crystal; space group; system; functional; remark; result
MgZn2-type KAg2 (10-10); -; slab thickness = 14.9 Å; r²SCAN; -; DOS within ~0.2 eV of EF 0.299 states/eV per atom
CoNi2Te2 (0 1 0); No. 72; slab thickness = 15.5 Å; HISS; -; DOS within ~0.2 eV of EF 0.329 states/eV per atom
UFe2Si2 (1 0 0); No. 139; slab thickness = 3.9 Å; r²SCAN; doubtful; "DOS within ~0.2 eV of EF 0.500 states/eV per atom; spin polarisation in the vicinity of the Fermi level -33.71 %; max. atomic spin moment ms 2.156 μ_B"
Mg4Zr5 (1 0 0); No. 139; slab thickness = 4.7 Å; DFT-LDA; -; DOS within ~0.2 eV of EF 1.406 states/eV per atom
RhCo4Ga5; P4/mmm; -; HISS; -; "DOS within ~0.2 eV of EF 0.287 states/eV per atom; max. atomic spin moment ms 1.447 μ_B"
LaRuGe3; No. 107; -; HSE03+SOC; -; DOS within ~0.2 eV of EF 0.325 states/eV per atom
BaZnIn (0 1 0); No. 12; slab thickness = 7.5 Å; HSE; -; DOS within ~0.2 eV of EF 0.594 states/eV per atom
NbPd2 (1 0 0); No. 139; slab thickness = 5.0 Å; mBEEF; -; DOS within ~0.2 eV of EF 0.609 states/eV per atom
sodium ozonide (NaO3); No. 44; -; rev-vdW-DF2; -; "DOS within ~0.2 eV of EF 0.347 states/eV per atom; mean Fermi velocity ⟨vF⟩ 2.166 10⁵ m/s"
Gd2CCl; No. 166; -; GGA-PBEsol; -; "DOS within ~0.2 eV of EF 0.449 states/eV per atom; mean Fermi velocity ⟨vF⟩ 4.054 10⁵ m/s; spin polarisation in the vicinity of the Fermi level -24.97 %; max. atomic spin moment ms 6.940 μ_B"
La6Ag5Al; -; (010)-oriented film, ~8 Å thick ({110} of the parent cubic lattice), outermost Ag replaced by Au; GGA-PBEsol; -; DOS within ~0.2 eV of EF 0.934 states/eV per atom
Au3Ag4In2 (0 0 1); No. 12; slab thickness = 8.2 Å; HSEsol+SOC; doubtful; DOS within ~0.2 eV of EF 0.284 states/eV per atom